reaction CN* → C* + N* on Si-terminated tetragonal WSi2(112)
functional: r2SCAN+rVV10//rev-vdW-DF2
remark: not checked against measurements; the surface itself rearranges
energy of reaction with all species adsorbed separately: -0.22 eV

formation of cyclo[C(CH2CH3)CCHCHCH]* and OH* from adsorbed ethylcyclopentadienyl and O* on Ru(10-15)
functional: RPBE//rev-vdW-DF2
remark: not checked against measurements
energy of reaction with all species adsorbed separately: 0.62 eV